DFT results

Fm-3m ThN(110) on Im-3m W(110) by r2SCAN+rVV10 => ideal work of separation 3.02 J m⁻², shortest interatomic distance across the interface 1.98 Å, work function of ThN minus that of W -1.92 eV
P3̄m1 neodymium oxyselenide (011̄1) covered by Pnma YCuS₂(100) by r2SCAN+rVV10 => ideal work of separation 0.869 J m⁻², shortest interatomic distance across the interface 2.21 Å, interfacial dipole shift 1.36 eV
Fm3̄m holmium monosulfide (100) covered by R32 trinickel diselenide (101̄1) by r2SCAN+rVV10 => ideal work of separation 1.51 J m⁻², shortest interatomic distance across the interface 2.36 Å, work function of Ni₃Se₂ minus that of HoS 2.31 eV
I4mm BST50(100) [perovskite (110)] covered by F4̄3m aluminum phosphide (110) by r2SCAN+rVV10 => ideal work of separation 1.56 J m⁻², shortest interatomic distance across the interface 1.82 Å, interfacial dipole shift 2.20 eV
P6₃/mmc tungsten diselenide (0001) covered by R3̄m RbNdO₂(0001) by r2SCAN+rVV10 => ideal work of separation 0.230 J m⁻², shortest interatomic distance across the interface 3.48 Å, interfacial dipole shift -2.17 eV
Pbcn MgTe₂O₅(001) covered by Fd3̄m ZrMo₂(110) by r2SCAN+rVV10 (remark: this method failed a lab check: work of separation) => ideal work of separation 4.69 J m⁻²
R3̄m thallium bismuth sulfide (101̄4) covered by Pm3̄m NbRh₃(100) by r2SCAN+rVV10 (remark: this method failed a lab check: work of separation) => ideal work of separation 2.82 J m⁻²
Pnma antimony trisulfide (100) covered by C2/m Sb₂AsS₂(201̄) by r2SCAN+rVV10 => ideal work of separation 0.348 J m⁻², shortest interatomic distance across the interface 3.11 Å, interfacial dipole shift -0.122 eV
Im-3m Nb(110) on Fm-3m Na2O(110), fit 3 by r2SCAN+rVV10 (remark: this method failed a lab check: work of separation) => ideal work of separation 1.63 J m⁻²
C2/m indium disilicate (110) covered by P6₃/mmc magnesium(0001) by r2SCAN+rVV10 (remark: this method failed a lab check: work of separation) => ideal work of separation 1.81 J m⁻²
P6₃/mmc ruthenium(0001) covered by Fm3̄m palladium(111) by r2SCAN+rVV10 => ideal work of separation 4.94 J m⁻², shortest interatomic distance across the interface 2.71 Å, work function of Pd minus that of Ru 0.249 eV
Fm-3m Cu(111) on Cmc21 Mg2PN3(100) by r2SCAN+rVV10 (remark: this method failed a lab check: work of separation) => ideal work of separation 1.29 J m⁻²
P2₁/m Nb₂Se₃(101̄) covered by Fm3̄m lanthanum antimonide (100) by r2SCAN+rVV10 => ideal work of separation 0.656 J m⁻², shortest interatomic distance across the interface 3.08 Å, work function of LaSb minus that of Nb₂Se₃ -1.04 eV
P3̄1m lead metaantimonate (112̄0) covered by Fm3̄m calcium fluoride (110) by r2SCAN+rVV10 => ideal work of separation 0.773 J m⁻², shortest interatomic distance across the interface 2.04 Å, interfacial dipole shift -1.58 eV
P2/c Lu₂WO₆(001) covered by Fm3̄m gold(111), lattice match 4 by r2SCAN+rVV10 (remark: this method failed a lab check: work of separation) => ideal work of separation 0.917 J m⁻²
Pnnm OsP2(010) on Pn-3m Cu2O(111) by r2SCAN+rVV10 => ideal work of separation 2.06 J m⁻², shortest interatomic distance across the interface 2.23 Å, interfacial dipole shift 0.358 eV
Pm3̄m ErMg(110) covered by I4₁/amd tin(110), lattice match 2 by r2SCAN+rVV10 => ideal work of separation 2.21 J m⁻², shortest interatomic distance across the interface 2.92 Å, work function of Sn minus that of ErMg 0.743 eV
Fm3̄m platinum(110) covered by Fd3̄m YIr₂(110), lattice match 3 by r2SCAN+rVV10 => ideal work of separation 5.40 J m⁻², shortest interatomic distance across the interface 2.68 Å, work function of YIr₂ minus that of Pt -0.971 eV
Pm-3m NbIr3(100) on P63/m Si3N4(10-10) by r2SCAN+rVV10 (remark: this method failed a lab check: work of separation) => ideal work of separation 3.42 J m⁻²
Fm-3m BaO(100) on F-43m BeS(100) by r2SCAN+rVV10 => ideal work of separation 1.51 J m⁻², shortest interatomic distance across the interface 1.48 Å, interfacial dipole shift -1.85 eV
Fm-3m Ni(111) on Fm-3m Cu(111) by r2SCAN+rVV10 => ideal work of separation 4.22 J m⁻², shortest interatomic distance across the interface 2.48 Å, work function of Ni minus that of Cu -0.0897 eV
P4/nmm praseodymium oxybromide (001) covered by R3̄m bismuth selenide (0001) by r2SCAN+rVV10 => ideal work of separation 0.200 J m⁻², shortest interatomic distance across the interface 3.52 Å, interfacial dipole shift 0.0345 eV
I4/mmm RbAgO(101) covered by C2/c niobium pentoxide (100) by r2SCAN+rVV10 => ideal work of separation 0.816 J m⁻², shortest interatomic distance across the interface 1.92 Å, interfacial dipole shift 2.91 eV
Fm3̄m copper(111) covered by P6₃/mmc Ta₂AlC(0001), lattice match 4 by r2SCAN+rVV10 => ideal work of separation 4.48 J m⁻², shortest interatomic distance across the interface 2.52 Å, work function of Ta₂AlC minus that of Cu 0.126 eV
Pmmn RuB2(100) on Fm-3m Cu(111) by r2SCAN+rVV10 => ideal work of separation 3.43 J m⁻², shortest interatomic distance across the interface 2.06 Å, work function of RuB₂ minus that of Cu 0.247 eV
F4̄3m aluminum antimonide (110) covered by Pmn2₁ tungsten ditelluride (001) by r2SCAN+rVV10 (remark: this method failed a lab check: work of separation) => ideal work of separation 0.215 J m⁻²
P4/mcc niobium tetratelluride (100) covered by R3̄m PdCoO₂(0001) by r2SCAN+rVV10 => ideal work of separation 2.46 J m⁻², shortest interatomic distance across the interface 2.42 Å, work function of PdCoO₂ minus that of NbTe₄ -0.319 eV
P4̄m2 CdZnTe₂(112) [zincblende (110)] covered by P4₂/mnm iridium oxide (100), lattice match 3 by r2SCAN+rVV10 (remark: this method failed a lab check: work of separation) => ideal work of separation 1.26 J m⁻²
P4₂/mnm tin dioxide (100) covered by P3̄m1 magnesium iodide (0001), lattice match 2 by r2SCAN+rVV10 => ideal work of separation 0.201 J m⁻², shortest interatomic distance across the interface 3.21 Å, interfacial dipole shift -0.286 eV
P6̄m2 molybdenum phosphide (0001) covered by P6₃/mcm Hf₅Al₃N(101̄0) by r2SCAN+rVV10 => ideal work of separation 4.46 J m⁻², shortest interatomic distance across the interface 2.58 Å, work function of Hf₅Al₃N minus that of MoP 0.434 eV
Fm3̄m thallium hexachloroplatinate (111) covered by P6₃/mmc potassium antimonide (0001) by r2SCAN+rVV10 => ideal work of separation 0.739 J m⁻², shortest interatomic distance across the interface 2.90 Å, interfacial dipole shift -2.98 eV
R3̄m bismuth selenide (0001) covered by Cmc2₁ disilicon dinitride oxide (110) by r2SCAN+rVV10 => ideal work of separation 0.495 J m⁻², shortest interatomic distance across the interface 2.47 Å, interfacial dipole shift 1.22 eV